1. Sc2S2Se (I-4m2): DFT-PBE cell volume per atom 24.4 Å³/atom
2. PbFe2TiO6 (R3), -0.5% (0001) biaxial strain: SevenNet-l3i5 (machine-learned potential) strain energy 0.536 meV/atom, mean in-plane stress σ∥ (positive = tensile) -1.437 GPa
3. Mg3NiAs2O9 (C2/m): PBE+U net magnetic moment μ 0.00 μB per atom
4. Ti3NiSi8 (Pm-3m): LAK density of electronic states g(E) within roughly 0.4 eV on either side of the Fermi level 0.574 states/eV per atom
5. InTe, sheet, +2% biaxial strain in its plane: DFT-PBE E_vac − E_VBM 5.35 eV
6. ScInAl2N4 (Pm): PET-OMat-S (machine-learned potential) lowest optical-branch frequency at the BZ center (negative for an imaginary mode) 117.0 cm-1
7. alpha-cristobalite SiO2 (P4_12_12): MACE-MPA-0 (machine-learned potential) energy relative to the P213 phase -3.28 meV/atom
8. HfTiCl6 (P312), at 3 GPa: DFT (LDA) net magnetic moment μ 0.25 μB per atom